Mo self-diffusion along the Σ5 (001) twist grain boundary in bcc Mo was studied in DFT (PBEsol) (remark: the same calculation in r2SCAN missed its lab check), where its formation energy of the Mo vacancy equals 1.48 eV and its formation energy of the Mo self-interstitial equals 2.05 eV.